Calculated properties

crystal	case	theory	remark	transition-state Bader charge of the reacting Sn atom [e]	transition-state Bader charge of the reacting N atom [e]	transition-state Bader charge of the reacting O atom [e]	transition-state Bader charge of the reacting H atom [e]
hydroxylated rutile SnO2(110), with 4.7 terminal OH and 4.7 bridging OH per nm²	reaction O-Sn(tBu)(NMe2)2* + H2O → O-Sn(tBu)(NMe2)(OH)* + HNMe2 (co-reactant's ligand exchange; following O-H* + Sn(tBu)(NMe2)3 → O-Sn(tBu)(NMe2)2* + HNMe2; the grafted Sn is bonded to one O of the surface), 1.29 nm² cell	r2SCAN+rVV10	sensitive to the slab's thickness	2.02	-1.21	-1.24	0.56